Calculated properties

## LiNbO3-type lithium tantalate, P-on-Ta substitution (PTa)
DD-RSH-CAM results
shortest P–O separation, defect charge -2: 1.61 Å
displacement of P from the lattice site in charge state -2: 0.53 Å

## α-quartz germanium dioxide, P-on-O substitution (PO)
r²SCAN results
shortest P–O separation, defect charge +7: 1.52 Å
displacement of P from the lattice site in charge state +7: 2.69 Å
displacement of P from the lattice site in charge state +3: 1.96 Å

## rhombohedral perovskite lanthanum aluminate, P-on-La substitution (PLa)
HSE results
shortest P–O separation, defect charge +2: 1.50 Å
displacement of P from the lattice site in charge state +2: 1.04 Å
shortest P–O separation, defect charge 0: 1.67 Å
displacement of P from the lattice site in charge state 0: 0.90 Å